Computed values

## monoclinic hafnium oxide, Hf_i, net spin 0 μB at charge +4 and 1 μB at charge +3
HISS results
remark: an unsure charge correction; the host also self-traps holes; such values missed their lab check
vertical emission energy for recombination of a valence band hole with the defect in charge state +3: 2.95 eV
vertical valence-band-to-defect transition energy, initial charge +4: 4.76 eV